Calculated properties

tetragonal V₃CrC₄ in P4/mmm, no. 123 was studied in r²SCAN, where its bulk modulus K equals 326 GPa.
Within HSE06+BSE, GeZrF6 in Cmme is found to have a median photon energy of the optical transitions of 7.434 eV.